trigonal YAgS₂ (P3m1) by HSE06 → calculated energy gap 3.15 eV
tetragonal Rb₂HCl (P4/mmm) by evGW0@r²SCAN → calculated energy gap 6.23 eV
hexagonal NiO₂ (P6₃mc), ε_biax = -0.75% in the (0001) plane by r²SCAN+rVV10 → calculated energy gap 1.41 eV
tetragonal Co₂HfSi₂ (I4/mmm), +2% equibiaxial strain in (110), other strain components zero by LAK → calculated energy gap 0.00 eV
rhombohedral ScLiS₂ (R3̄m) by HISS+SOC → calculated energy gap 3.31 eV
tetragonal ScAlN₂ (P4/nmm) by M06-SX → calculated energy gap 1.60 eV
LiTiRhPb (F-43m) by WC → calculated energy gap 1.01 eV
tetragonal NbCoIrSi₂ (I4̄m2) by r²SCAN+rVV10 → calculated energy gap 0.00 eV
monoclinic CaLi₂SiSTe₃ (Cm) by DD-PBE0 → calculated energy gap 1.94 eV
Na2Al2OSe3 (C2) by HISS → calculated energy gap 3.68 eV
rhombohedral Li₄SrP₂ (R3̄m) by r²SCANh → calculated energy gap 1.83 eV
tetragonal PdNi₂Al₃ (P4/mmm) by r2SCAN → calculated energy gap 0.00 eV
triclinic Cs₄TlI₃Cl₂ (P1) by HISS+SOC → calculated energy gap 4.48 eV
trigonal SrZn₂F₆ (P3̄1m) by WC → calculated energy gap 4.95 eV
Ba2SrMn2O8 (R-3m) by PBEsol → calculated energy gap 1.01 eV
rhombohedral Bi₂S₃ (R3̄c) by HISS+SOC → calculated energy gap 1.02 eV; vs experiment: Bi2S3 (Pnma): band gap = 1.3 eV (298 K)
CdBi2Te2Se2 (C2) by HSE12 → calculated energy gap 0.90 eV
rhombohedral BaBi₂Al₂O₇ (R32), +1.5% equibiaxial strain in (0001), other strain components zero by r2SCAN → calculated energy gap 3.91 eV
cubic Na₆OTe₂ (Fm3̄m) by HSE06 → calculated energy gap 1.46 eV
tetragonal TiPtCu₂ (P4/mmm), at the lattice parameters of HfPtCu₂ by PBEsol → calculated energy gap 0.00 eV
rhombohedral Sr₃VAsO₈ (R3m) by HISS → calculated energy gap 6.60 eV
VRuCoSi3 (R3m), +2% biaxial strain in the (0001) plane by HSE06 → calculated energy gap 0.00 eV
Mg5CdTeS2Se3 (Pmm2) by revTPSS → calculated energy gap 0.54 eV
orthorhombic Mg₃ZnO₄ (Pmm2), ε_biax = +3% in the (001) plane by HSE06 → calculated energy gap 3.52 eV